## ZnTe (F-43m, No. 216), shear strain of +6.75% between the [001] and [110] directions
PET-MAD-S 1.6+D3(BJ) (machine-learned potential) results
E_strain: 13.21 meV atom⁻¹
τ_shear: 2.277 GPa

## CsRbNa2Ti2O6 (Amm2, No. 38), +2.4% strain applied along the [100] axis
r²SCAN+D3(BJ) results
E_strain: 5.625 meV atom⁻¹
σ (uniaxial, tension positive): 4.967 GPa

## GaAl2As3 (P3m1), +2.4% biaxial strain in the (11-20) plane
PET-OMat-S (machine-learned potential) results
E_strain: 11.58 meV atom⁻¹
avg. in-plane stress (+ = tension): 3.208 GPa

## γ-Ge3N4, -1.5% strain applied along the [111] axis
r2SCAN results
E_strain: 3.891 meV atom⁻¹
σ (uniaxial, tension positive): -8.432 GPa

## SnO2 (Pbca, No. 61), +0.5% isotropic strain within the (001) plane
optPBE-vdW results
E_strain: 0.446 meV atom⁻¹
avg. in-plane stress (+ = tension): 1.472 GPa

## V4GaGe (P4/mmm, No. 123), +2% isotropic strain within the (001) plane
SevenNet-l3i5 (machine-learned potential) results
E_strain: 8.186 meV atom⁻¹
avg. in-plane stress (+ = tension): 4.615 GPa

## Rh3Zn2Sb (P-3m1, No. 164), +1% strain applied along the [11-20] axis
PET-OMat-S (machine-learned potential) results
E_strain: 0.612 meV atom⁻¹
σ (uniaxial, tension positive): 1.363 GPa

## Sn3O4 (P21/c, No. 14), +3.6% isotropic strain within the (100) plane
rVV10 results
E_strain: 17.49 meV atom⁻¹
avg. in-plane stress (+ = tension): 4.276 GPa

## YGe3 (Cmcm, No. 63), +0.8% isotropic strain within the (010) plane
MACE-MPA-0 (machine-learned potential) results
E_strain: 1.221 meV atom⁻¹
avg. in-plane stress (+ = tension): 1.144 GPa

## NbP2 (C2/m, No. 12), +0.5% isotropic strain within the (001) plane
HSEsol results
remark: doubtful: the cell isn't fully relaxed
E_strain: 1.031 meV atom⁻¹
avg. in-plane stress (+ = tension): 2.016 GPa

## KLuO2 (P63/mmc, No. 194), shear strain of +4.5% between the [1-100] and [11-20] directions
PBEsol results
E_strain: 7.364 meV atom⁻¹
τ_shear: 3.499 GPa

## Hg2Mg4SeTe5 (P3m1, No. 156), -1.6% strain applied along the [11-20] axis
r2SCAN results
E_strain: 1.005 meV atom⁻¹
σ (uniaxial, tension positive): -0.610 GPa